Calculated properties

When a Sn-for-Hf substitution paired with a La-for-Hf substitution in baddeleyite-type hafnia is calculated with r2SCAN, the binding energy (positive if they attract) (La_Hf(0) + Sn_Hf(0) → La_Hf–Sn_Hf(0)) is 0.41 eV, the binding energy (positive if they attract) (La_Hf(-1) + Sn_Hf(0) → La_Hf–Sn_Hf(-1)) is 0.18 eV and the binding energy (positive if they attract) (La_Hf(-1) + Sn_Hf(-2) → La_Hf–Sn_Hf(-3)) is -0.14 eV. We ran r2SCAN on a Zr-for-Al substitution paired with a Ge-for-Al substitution in corundum (aluminum oxide) (remark: some electrons of Ge_Al–Zr_Al(-3) may be the host's own) and found that its binding energy (positive if they attract) (Ge_Al(-2) + Zr_Al(-1) → Ge_Al–Zr_Al(-3)) is 1.26 eV. We ran PBE0 on the O vacancy paired with a Si-for-Hf substitution in monoclinic ordered Hf0.5Zr0.5O2 (Pc, #7) (an ordered alloy) and found that its binding energy (positive if they attract) (Si_Hf(0) + v_O(+2) → Si_Hf–v_O(+2)) is 1.39 eV, its binding energy (positive if they attract) (Si_Hf(0) + v_O(0) → Si_Hf–v_O(0)) is 0.70 eV and its binding energy (positive if they attract) (Si_Hf(-1) + v_O(0) → Si_Hf–v_O(-1)) is 0.85 eV. We ran HSE06 on a substitutional Se atom paired with a substitutional Ge atom in silicon and found that its binding energy (positive if they attract) (Fermi level at the valence band's top) is 0.09 eV, its binding energy (positive if they attract) (Fermi level at mid-gap) is 0.06 eV, its binding energy (positive if they attract) (Fermi level at the conduction band's bottom) is 0.05 eV and its binding energy (positive if they attract) (between neutral defects) is 0.05 eV. When H in an interstitial position paired with an As-for-Si substitution in quartz (silica) (P3_221, #154) is calculated with HSE06 (remark: As_Si–H_i(+2) is lower with its parts further apart), the binding energy (positive if they attract) (As_Si(+1) + H_i(+1) → As_Si–H_i(+2)) is -1.41 eV. When an Y-for-Zr substitution paired with a Sc-for-Zr substitution in monoclinic zirconium dioxide (P2_1/c, #14) is calculated with HSE06 (remark: the host may rearrange around Sc_Zr–Y_Zr(0)), the binding energy (positive if they attract) (between neutral defects) is 1.36 eV. When F in an interstitial position paired with a native C interstitial in 4H-silicon carbide is calculated with HSE06 (remark: the host may rearrange around C_i–F_i(+1)), the binding energy (positive if they attract) (C_i(+2) + F_i(-1) → C_i–F_i(+1)) is 2.30 eV. We ran r2SCAN on a native Ga interstitial paired with a C-for-N substitution in gallium nitride and found that its binding energy (positive if they attract) (C_N(-1) + Ga_i(+3) → C_N–Ga_i(+2)) is 2.18 eV and its binding energy (positive if they attract) (C_N(-1) + Ga_i(+1) → C_N–Ga_i(0)) is 1.26 eV.